DFT results

- SrPd2Bi2 (I4/mmm): PBEsol density 9.34 g/cm³, energy above competing phases 63 meV/atom, states at Fermi level 0.37 per eV per atom
- CeThZr4N8 (Amm2): r2SCAN density 7.52 g/cm³, energy above competing phases 0 meV/atom, cohesive energy 6.87 eV/atom, states at Fermi level 0.01 per eV per atom
- CaNiN (P42/mmc): r2SCAN+rVV10 density 4.32 g/cm³, cohesive energy 4.76 eV/atom
- Ba4Sm2Cu5SbO14 (P4/mbm): r2SCAN density 6.89 g/cm³, energy above competing phases 15 meV/atom, states at Fermi level 0.09 per eV per atom
- CuAu8As (P-31m): PBEsol density 15.73 g/cm³, states at Fermi level 0.47 per eV per atom
- MgCd7Zn24Te31S (R3m): HSEsol density 5.69 g/cm³, energy above competing phases 21 meV/atom
- ZrC (P63/mmc): r2SCAN density 6.56 g/cm³, cohesive energy 7.55 eV/atom, states at Fermi level 0.14 per eV per atom; vs expt.: ZrC (cubic, Fm-3m): cohesive energy 7.92 eV per atom (atomization energy from thermochemical data at 298 K); ZrC (fcc, Fm-3m): density 6.56 g/cm³
- LiNiAl2 (P4/mmm): r2SCAN density 3.82 g/cm³, energy above competing phases 85 meV/atom, cohesive energy 3.75 eV/atom, states at Fermi level 0.23 per eV per atom
- ZnGaBr3 (P21/c): r2SCAN density 3.83 g/cm³, energy above competing phases 57 meV/atom, cohesive energy 2.49 eV/atom
- BaSm63 (Fm-3m): r2SCAN density 7.29 g/cm³, states at Fermi level 1.26 per eV per atom
- Ta3In2C2 (P-3m1): r2SCAN density 12.12 g/cm³, cohesive energy 6.76 eV/atom, states at Fermi level 0.27 per eV per atom
- Pt2Ga2Al (P-4c2): r2SCAN+rVV10 density 11.57 g/cm³, energy above competing phases 169 meV/atom, cohesive energy 5.05 eV/atom, states at Fermi level 0.33 per eV per atom
- CsLi2Pt6In9 (P4/nmm): r2SCAN density 9.59 g/cm³, energy above competing phases 94 meV/atom, cohesive energy 3.81 eV/atom, states at Fermi level 0.32 per eV per atom
- cubic antiperovskite Sr3GeO: r2SCAN+rVV10 density 4.61 g/cm³, energy above competing phases 13 meV/atom, cohesive energy 4.17 eV/atom
- CsCaAu2As2 (P-3m1): r2SCAN density 7.24 g/cm³, energy above competing phases 58 meV/atom, cohesive energy 3.30 eV/atom, states at Fermi level 0.29 per eV per atom
- MAB phase Mo2AlB2: PBEsol density 7.30 g/cm³, energy above competing phases 20 meV/atom, states at Fermi level 0.39 per eV per atom
- GaB6 (C2/m): r2SCAN density 3.59 g/cm³, energy above competing phases 81 meV/atom, cohesive energy 5.63 eV/atom, states at Fermi level 0.06 per eV per atom
- ScVGa4 (I-4m2): r2SCAN density 6.42 g/cm³, energy above competing phases 113 meV/atom, cohesive energy 3.71 eV/atom, states at Fermi level 0.39 per eV per atom
- ErLuNi (Pnma): r2SCAN density 10.22 g/cm³, energy above competing phases 7 meV/atom, states at Fermi level 0.90 per eV per atom
- K2Nb6P3S6 (P-62m): r2SCAN density 4.57 g/cm³, energy above competing phases 94 meV/atom, cohesive energy 5.25 eV/atom, states at Fermi level 0.17 per eV per atom
- NaZnAs (P4/nmm): r2SCAN+rVV10 density 4.55 g/cm³, energy above competing phases -105 meV/atom, cohesive energy 2.49 eV/atom
- Ba7Ir2O12 (R32): r2SCAN density 6.88 g/cm³, energy above competing phases 9 meV/atom, cohesive energy 5.28 eV/atom
- ZrMoN2 (P63/mmc): r2SCAN density 8.20 g/cm³, energy above competing phases 343 meV/atom, cohesive energy 6.16 eV/atom, states at Fermi level 0.26 per eV per atom
- LiIr2O4 (P2/m): r2SCAN density 9.58 g/cm³, energy above competing phases 198 meV/atom, cohesive energy 4.86 eV/atom, states at Fermi level 0.26 per eV per atom